1. NH2NH adsorbed on Rh(211) precovered with 1.7 hfac per nm², 1.78 nm² cell, hfac: hexafluoroacetylacetonate: rev-vdW-DF2 (remark: the layer rearranges into a higher form than its reference, and a lower one may exist; the layer has a lower arrangement that the search missed; the search may have missed a lower arrangement of the layer) shortest N-Rh distance (adsorbate N, surface Rh) 2.05 Å, d_max(N-H) within the adsorbate 1.05 Å, intramolecular N–N bond length of the adsorbed species 1.40 Å